DFT results

Cu2FeGeSe4 (space group I-42m) by DFT (PBEsol) → DOS within ~0.4 eV of E$_F$ 0.400 states/eV per atom, maximum site-projected spin moment 2.908 Bohr magnetons
SnMoSe$_4$, free-standing 2D crystal, +2.4% in-plane uniaxial strain perpendicular to the shortest lattice vector by DFT (PBE) (remark: doubtful) → E(ε) − E(0) 3.016 meV atom⁻¹